Computed values

Mg<sub>4</sub>NbS<sub>3</sub>O<sub>2</sub> in Cm, monoclinic | r2SCAN meta-GGA (remark: doubtful: the cell and its end members may not have kept one structure) | excess enthalpy over a mechanical mixture of I4/m Mg<sub>4</sub>NbO<sub>5</sub> and I4/m Mg<sub>4</sub>NbS<sub>5</sub>: 150.2 meV atom⁻¹